At the RPBE//r²SCAN+rVV10 level, the reaction GeH2(g) + H* → GeH3* (insertion in a surface bond) at a surface Ge atom next to Ge on (2×1) phase of H-covered Si(001) (2.36 nm² cell) (remark: not checked against measurements) shows an adsorption energy before reaction (negative if bound) of -0.39 eV and a reaction energy (from the separated reactants to the product) of -1.79 eV.

According to r²SCAN+rVV10, layered hexagonal (held flat) GaN with O on 6.25% of the anion sites and compensating vacancies on 2.08% of the cation sites (stress-free, Ga47N45O3 cell) has a volume per cation site of 22.09 Å³ and a c/a ratio of 1.415.

At the PBEsol level, cubic Laves phase Al2Ca (r2SCAN structure) shows a ballistic conductance per area (across the (001) plane) of 0.663 ×10¹⁵ S/m², a ballistic conductance per area (across the (110) plane) of 0.661 ×10¹⁵ S/m² and a ballistic conductance per area (across the (111) plane) of 0.614 ×10¹⁵ S/m².

At the r²SCAN+rVV10//rev-vdW-DF2 level, the sublimation 1/4 Zn4(dmae)4(Et)4(s) → ZnC6H15NO(g) (molecular crystal, space group P21/c, 4 formula units per primitive cell, an ordered model of a disordered crystal) (remark: the same calculation in rev-vdW-DF2 missed its lab check on differences between like compounds) shows a static sublimation energy (no vibrations) of 148.4 kJ/mol and a sublimation enthalpy at 298 K (estimated as the static energy minus 2RT) of 143.4 kJ/mol.

At the ωB97M-V//ωB97X-D3(BJ) level, the gas-phase dissociative ionization e⁻ + Si(OMe)2(OiPr) → Si(OMe)2 + OiPr⁺ (rearranged) + 2 e⁻ (remark: not checked against measurements) shows a thermochemical threshold energy at 0 K of 8.26 eV.

At the PBE0-D3(BJ) level, the gas-phase reaction Rh(MeCp)(C2H4)2 + H2 → RhH(C2H4)2 + MeCpH (remark: not checked against measurements) shows a reaction enthalpy at 298 K of 163.2 kJ/mol and a reaction entropy at 298 K and 1 bar of 78 J/(mol K).

At the rev-vdW-DF2//r²SCAN+rVV10 level, the reaction O-H* + Ru(EtCp)2 → O-Ru(EtCp)* + EtCpH (Ru(EtCp)2 = bis(ethylcyclopentadienyl)ruthenium) at a full inhibitor layer of butanethiol (bound by BuSH + OH* → C4H9S* + H2O; 3.0 per nm²), less one molecule per cell, on hydroxylated monoclinic ZrO2(-111), with 4.5 bridging OH per nm² (1.33 nm² cell) (remark: not checked against measurements; other bonds change too) shows a reaction energy (from the separated reactants to the adsorbed products) of 1.24 eV and a reaction energy (from the separated reactants to the separated products) of 1.18 eV.

According to HSE06-D3//r²SCAN+rVV10, BH3 adsorbed on bare anatase TiO2(101) (coverage 0.86 per nm², intact) (remark: not checked against measurements; counts from the monomer, though the vapour can be largely dimers) has an adsorption energy (negative if bound) of -1.66 eV.

At the r²SCAN-D4//ωB97X-D3(BJ) level, the gas-phase dissociative electron attachment e⁻ + GaMe2(NEt2) → GaMe2⁻ + NEt2 (remark: not checked against measurements) shows a thermochemical threshold energy at 0 K of 2.25 eV.

At the ωB97M-V/SMD//B3LYP-D4 with no outer waters level, the aqueous [NbO(O2)2(H2O)2]⁻ ion (roughly pentagonal bipyramidal, singlet, ligand bound by 4 O; ligand, in any protonation state: peroxide) shows a HOMO energy of -8.864 eV, a LUMO energy (may be a diffuse state) of 0.790 eV, a continuum solvation energy of -401.1 kJ/mol and a dipole moment (about the center of mass) of 12.67 D.

According to optB88-vdW//rev-vdW-DF2, CO adsorbed on the N-terminated (10-11) surface of ε-TaN (remark: the same calculation in rev-vdW-DF2 missed its lab check on binding energies) has a harmonic free energy of adsorption at 10 Pa (200 °C) of -0.69 eV, a harmonic free energy of adsorption at 10 Pa (300 °C) of -0.44 eV and a harmonic free energy of adsorption at 10 Pa (400 °C) of -0.18 eV.

At the scalar-relativistic CCSD(T) level, a free pair of neutral boron and sulfur atoms (lowest electronic state found, head-on collision, by centre-of-mass energy) (remark: not checked against measurements) shows a distance of closest approach (at 1 eV) of 1.219 Å, a distance of closest approach (at 3 eV) of 1.181 Å, a distance of closest approach (at 10 eV) of 1.085 Å, a distance of closest approach (at 30 eV) of 0.931 Å, a distance of closest approach (at 100 eV) of 0.680 Å and a distance of closest approach (at 300 eV) of 0.4606 Å.